Computed values

When NbWHf2O8 (Cm) (with the lattice vectors of NbWTi2O8) is calculated with DFT (LDA), the average DOS within approximately ±0.4 eV of the Fermi level is 0.180 states/eV per atom.
When ordered Zr$_{0.5}$Ti$_{0.5}$VO$_{4}$ (C222) (-0.5% [100] uniaxial strain) is calculated with DFT-r2SCAN, the average DOS within approximately ±0.4 eV of the Fermi level is 0.401 states/eV per atom, the degree of spin polarisation around E$_{F}$ is 99.48 % and the maximum site-projected spin moment is 1.045 μB.
When Al$_{7}$Cu$_{3}$Ir$_{2}$Ru$_{2}$ (P4mm) (biaxially strained by +2.4% in the (100) plane) is calculated with DFT-PBE, the average DOS within approximately ±0.4 eV of the Fermi level is 0.292 states/eV per atom and the average in-plane stress (tensile positive) is 6.235 GPa.
We ran DFT (LDA) on ordered In$_{2}$Se$_{0.5}$S$_{0.5}$ (P3m1) and found that its average DOS within approximately ±0.4 eV of the Fermi level is 0.290 states/eV per atom.
When MnTe$_{2}$Zn (Pmmm) (biaxially strained by +1.5% in the (010) plane) is calculated with DFT-PBE, the average DOS within approximately ±0.4 eV of the Fermi level is 0.286 states/eV per atom and the maximum site-projected spin moment is 4.029 μB.
When TaNbN2 (P-6) (+3% biaxial strain in the (0001) plane) is calculated with DFT-PBEsol, the average DOS within approximately ±0.4 eV of the Fermi level is 0.135 states/eV per atom, the strain energy is 39.58 meV per atom and the average in-plane stress (tensile positive) is 18.49 GPa.
We ran LAK on Ta3TiSi8 (C222) (+2.4% uniaxial strain along [010]) and found that its average DOS within approximately ±0.4 eV of the Fermi level is 0.278 states/eV per atom, its strain energy is 7.228 meV per atom and its uniaxial normal stress (compression negative) is 6.574 GPa.
We ran rVV10 on ordered Hf$_{0.375}$Zr$_{0.625}$Si (Pm) and found that its average DOS within approximately ±0.4 eV of the Fermi level is 0.306 states/eV per atom.
We ran DFT-PBE on Co$_{2}$NiRuSi$_{8}$ (P2/m) (biaxially strained by +0.5% in the (001) plane) (remark: doubtful: the average over energy may be far from the value at the Fermi level itself, and can even change the other way) and found that its average DOS within approximately ±0.4 eV of the Fermi level is 0.342 states/eV per atom.
We ran AM05 on CdSn$_{3}$Te$_{4}$ (Pm$\bar{3}$m) (remark: doubtful) and found that its average DOS within approximately ±0.4 eV of the Fermi level is 0.155 states/eV per atom.
We ran PW91 on HfN$_{3}$TiV (P3m1) and found that its average DOS within approximately ±0.4 eV of the Fermi level is 0.535 states/eV per atom.
When HfNbSn2S8 (Cm) (+0.5% biaxial strain in the (100) plane) is calculated with PBE+D3(BJ), the average DOS within approximately ±0.4 eV of the Fermi level is 0.217 states/eV per atom, the strain energy is 0.380 meV per atom and the average in-plane stress (tensile positive) is 0.687 GPa.
We ran DFT-PBEsol on N$_{7}$Nb$_{6}$Ta (R$\bar{3}$) (at p = 6 GPa) and found that its average DOS within approximately ±0.4 eV of the Fermi level is 0.412 states/eV per atom.
We ran WC on N$_{6}$NbTa$_{5}$ (R3) and found that its average DOS within approximately ±0.4 eV of the Fermi level is 0.260 states/eV per atom.
We ran DFT-PBEsol on AlCoCu$_{2}$ (P$\bar{3}$m1) and found that its average DOS within approximately ±0.4 eV of the Fermi level is 0.710 states/eV per atom and its maximum site-projected spin moment is 1.702 μB.
We ran DFT-PBE on Co6TiSiGe5 (P6mm) and found that its average DOS within approximately ±0.4 eV of the Fermi level is 0.730 states/eV per atom, its degree of spin polarisation around E$_{F}$ is -1.10 % and its maximum site-projected spin moment is 0.172 μB.
We ran LAK on B$_{2}$C$_{3}$O$_{3}$Zn$_{6}$ (Pmm2) (at p = 12 GPa) and found that its average DOS within approximately ±0.4 eV of the Fermi level is 0.187 states/eV per atom.
We ran revTPSS on MoO$_{6}$Te (P2$_{1}$/m) (in the WMoO$_{6}$ lattice) (remark: doubtful) and found that its average DOS within approximately ±0.4 eV of the Fermi level is 0.130 states/eV per atom.
When Ge$_{4}$Ir$_{3}$La$_{2}$Mn$_{3}$ (P2/m) (biaxially strained by +1.5% in the (001) plane) is calculated with DFT-PBE, the average DOS within approximately ±0.4 eV of the Fermi level is 0.644 states/eV per atom, the degree of spin polarisation around E$_{F}$ is -37.88 % and the maximum site-projected spin moment is 2.638 μB.
We ran DFT-PBEsol on LuW6Sn6 (P6/mmm) and found that its average DOS within approximately ±0.4 eV of the Fermi level is 0.539 states/eV per atom.
We ran PBE+D3(BJ) on BrNV (P$\bar{3}$m1) (in the TaNBr lattice) and found that its average DOS within approximately ±0.4 eV of the Fermi level is 0.714 states/eV per atom, its degree of spin polarisation around E$_{F}$ is 51.46 % and its maximum site-projected spin moment is 1.052 μB.
We ran DFT-PBEsol on ReO3-type F$_{3}$Ti and found that its average DOS within approximately ±0.4 eV of the Fermi level is 0.562 states/eV per atom, its degree of spin polarisation around E$_{F}$ is 87.82 % and its maximum site-projected spin moment is 0.913 μB.
We ran DFT (LDA) on Ti2GeSi3 (P2/c) (+1% biaxial strain in the (001) plane) and found that its average DOS within approximately ±0.4 eV of the Fermi level is 0.353 states/eV per atom.
When S$_{8}$TaTi$_{2}$V (Cmm2) is calculated with DFT-PBE, the average DOS within approximately ±0.4 eV of the Fermi level is 0.448 states/eV per atom, the degree of spin polarisation around E$_{F}$ is 40.11 % and the maximum site-projected spin moment is 0.995 μB.
When AsIW (Pm) (biaxially strained by -1.5% in the (001) plane) is calculated with rev-vdW-DF2, the average DOS within approximately ±0.4 eV of the Fermi level is 0.518 states/eV per atom, the strain energy is 5.228 meV per atom and the average in-plane stress (tensile positive) is -2.369 GPa.
We ran DFT (LDA) on NbO$_{8}$TiVW (Cm) and found that its average DOS within approximately ±0.4 eV of the Fermi level is 0.443 states/eV per atom, its degree of spin polarisation around E$_{F}$ is 26.52 % and its maximum site-projected spin moment is 0.995 μB.
We ran DFT (LDA) on BP$_{2}$Sb (P3m1) and found that its average DOS within approximately ±0.4 eV of the Fermi level is 0.217 states/eV per atom.
We ran DFT (LDA) on PtSiZr (P4$_{2}$/mmc) and found that its average DOS within approximately ±0.4 eV of the Fermi level is 0.644 states/eV per atom.
When CrO$_{2}$Pt (C2/m) is calculated with SCAN, the average DOS within approximately ±0.4 eV of the Fermi level is 0.133 states/eV per atom and the maximum site-projected spin moment is 2.788 μB.
When cubic PdSe$_{2}$ is calculated with DFT-r2SCAN, the average DOS within approximately ±0.4 eV of the Fermi level is 0.573 states/eV per atom.
We ran PW91 on HfO$_{8}$V$_{3}$ (P$\bar{4}$m2) and found that its average DOS within approximately ±0.4 eV of the Fermi level is 0.513 states/eV per atom, its degree of spin polarisation around E$_{F}$ is 97.99 % and its maximum site-projected spin moment is 1.112 μB.
We ran DFT-PBEsol on Mo3ReS4Te4 (Pm) and found that its average DOS within approximately ±0.4 eV of the Fermi level is 0.350 states/eV per atom.